r²SCAN predicts that Tb3Pt2Ga9 (Immm, #71) has an ωp of 3.99 eV, an RMS Fermi velocity of 6.33 ×10⁵ m/s, a ρ·λ of 20.8 ×10⁻¹⁶ Ω m², a lowest Drude plasma frequency of 2.83 eV, a highest plasma frequency ωp in any direction of 4.52 eV and a resistivity × MFP along the best axis of 16.2 ×10⁻¹⁶ Ω m².